DFT results

Nb2 Sc1 Ta6 [Immm, orthorhombic]
functional: PBEsol
mean density of states in a window of roughly ±0.4 eV centred on E_F: 1.364 states/eV per atom
E_mix (ref. ScNb₈ and ScTa₈, both I4/mmm): 4.717 meV/atom